## CuAuK₂Te₂ (C2/m)
DFT (LDA) results
E_form: -0.54 eV atom⁻¹

## Ti₂PbCaO₆ (Amm2)
DFT-r2SCAN results
remark: without LO-TO splitting
top zone-centre optical mode: 818 cm-1